DFT results

We ran HSE06 on Cs2Ga2BiAsO [Cm, No. 8] and found that its calculated band gap is 0.9 eV.

When Ca2Hf3O8 [C2/m] is calculated with HSE12, the calculated band gap is 6.3 eV.

We ran SOGGA on CaLa2Ir [R3m, No. 160] (under 2 GPa pressure) and found that its calculated band gap is 0.0 eV.

When LaNb2Ru3 [P4/mmm, No. 123] is calculated with SOGGA, the calculated band gap is 0.0 eV.

When Ti2GaGe3 [Amm2, No. 38] (ε_biax = +2.4% in the (001) plane) is calculated with WC, the calculated band gap is 0.0 eV.

When VMo [Cmm2, No. 35] is calculated with HSE06, the calculated band gap is 0.0 eV.

When Sr4IrAu [P4/mmm, No. 123] is calculated with HSEsol, the calculated band gap is 0.0 eV.

When CuBiS2 [I-42d, No. 122] is calculated with HSE12s, the calculated band gap is 1.2 eV. In the lab, CuBiS2 (Pnma) shows a band gap of 1.65 eV (approximate value).

When Li2HgBr4 [I-42m, No. 121] (under 0.5 GPa pressure) is calculated with HISS, the calculated band gap is 4.1 eV.

When epsilon1-Cu3Ge (+3% biaxial strain in (010), no Poisson relaxation) is calculated with LDA, the calculated band gap is 0.0 eV.

We ran HSE06 on Hf2GeN [P63/mmc, No. 194] and found that its calculated band gap is 0.0 eV.

When BaHfP2O8 [P-3m1] is calculated with r²SCAN, the calculated band gap is 5.1 eV.

We ran vdW-DF-cx on CaLaAuZn [F-43m, No. 216] and found that its calculated band gap is 0.0 eV.

When Nb2WPt [Immm] is calculated with SG4, the calculated band gap is 0.0 eV.

We ran PBEsol on Mg3GeN [Pm-3m] and found that its calculated band gap is 0.0 eV.

When Cd6S5Se [R3m] is calculated with PBEsol, the calculated band gap is 0.7 eV.

We ran r²SCAN on RuRhNiAl3 [P4mm, No. 99] and found that its calculated band gap is 0.0 eV.

When TaTi3Sb2P2 [P3m1, No. 156] is calculated with HSE06, the calculated band gap is 0.0 eV.

We ran HSE06 on La3Ag [P4/mmm, No. 123] (at the lattice parameters of La3Cu) and found that its calculated band gap is 0.0 eV.

When SrZn2AlSi [Imm2] (on the lattice of CaZn2AlSi) is calculated with HSEsol, the calculated band gap is 0.0 eV.

We ran HSE06 on NiC2N2SeS [Cm, No. 8] (uniaxial strain ∥ [010]: +3%) and found that its calculated band gap is 2.4 eV.

When Ni2PtAg3Bi6 [R-3, No. 148] (ε_biax = -1% in the (0001) plane) is calculated with HSE06, the calculated band gap is 0.0 eV.

When V6N [P-31m] (on the lattice of Mn6N) is calculated with PBEsol+DMFT, the calculated band gap is 0.0 eV.

We ran HSE06 on Zr2TaN3 [Immm] (on the lattice of Zr2VN3) and found that its calculated band gap is 0.0 eV.